crystal; system; functional; remark; binding energy (positive if bound) relative to interstitial H 5.8 Å into the amorphous Al2O3 (Fermi level at mid-gap of amorphous In3GaZn2O8) [eV]
oxygen vacancy with incorporated hydrogen near the interface between amorphous Al₂O₃ and the amorphous In₃GaZn₂O₈ beneath it; 5.2 Å from interface 1 on the amorphous Al₂O₃ side; HSE06 hybrid DFT; "one site in one model; a nearby site is lower; a lower state of another sort isn't counted; a lower structure may be missing; the passivant doesn't stay bonded at the defect; binding against interstitial H probably comes from the glass's unlike sites, not an attraction; includes a wider rearrangement of the stack; not checked against measurements"; 1.00